First-principles data

Crystal  Theory  C-O distance in the transition state (breaking bond) [Å]  Magnitude of the transition state's imaginary frequency (rigid slab) [cm-1]  Net Bader charge on the adsorbate in the transition state [e]  Zero-point correction to the forward barrier [eV]
elementary step CH₂CHCHCH₂O* + * → CH₂CHCHCH₂* + O* on Ru(101̄5)  rev-vdW-DF2  2.04  364  -0.75  -0.06